compound & space group & system & functional & computed energy band gap [eV] \\
\hline
orthorhombic CClF3 & Cmc21 & at p = 6 GPa & BLYP+D3(BJ) & 6.07 \\